Simulation summary

melt-quenched amorphous InGaZnO4 (quench rate 270 K/ps), O atom (bonded to 1 In and 3 Zn; 3.28 Å from the defect) at an O vacancy holding two H (charge +2; as one H on metal and a hydroxyl; the missing O was bonded to 2 In and 1 Ga; nearest metals Ga at 1.8 Å, In at 2.4 Å, Zn at 2.9 Å, In at 3.0 Å and In at 3.7 Å); DFT (r2SCAN) (remark: not checked against measurements; a learned potential made the glass; without the cell's charged background, about 0.2 eV higher per unit of positive charge; with the core hole its sign may differ); initial-state O 1s core-level shift (CLS) from the mean O binding energy in the defect-free film: 0.33 eV; initial-state contribution to the O 1s binding energy shift, referenced to the same atom with no defect present: -0.07 eV